According to r2SCAN+rVV10 with HSE06 band edges, orthorhombic LiB3O5 (100)/orthorhombic Na2S5 (011) has a valence offset (film less substrate) of -4.45 eV and a conduction offset (film less substrate) of 1.19 eV.